| Formula | Case | observed | Theory | Calculated VBM–CBM gap [eV] |
|---|---|---|---|---|
| 3C-SiC(1 1 0) surface | 6.2 Å film, hydrogen-capped | bulk SiC (β, sphalerite, F-43m): band gap = 2.3 eV (298 K) | DFT-PBE | 2.45 |